First-principles data

r2SCAN+rVV10 predicts that amorphous Si₃N₄ with 4.3 NH₂ and 4.3 NH per nm², with adsorbed SiH₂I₂ (coverage 0.86 per nm², intact) (remark: partly dissociated, with a bond stretched by over 18%; one small patch, and a learned potential made the glass; the surface is metastable, as it has a lower form) has a shortest Si-N bond length between adsorbate and surface of 1.88 Å, a closest H···I hydrogen-bonding contact, surface N-H as donor of 2.70 Å, a largest change in I-Si bond length on adsorption of 0.508 Å and a largest change in Si-H bond length on adsorption of -0.006 Å.
rev-vdW-DF2 gives SiF₂(ads) on TiN(111) with NH termination, one NH on every next nitrogen lattice site (coverage 1.08 per nm², intact) (remark: an idealized termination) a shortest Si-N bond length between adsorbate and surface of 1.72 Å.
vdW-DF2 gives SiH2(NMe2)2 adsorbed on bare cubic TaN(100), distorted (coverage 0.65 per nm², intact) (remark: the thin slab distorts; the surface is metastable, as it has a lower form) a shortest Si-N bond length between adsorbate and surface of 1.76 Å.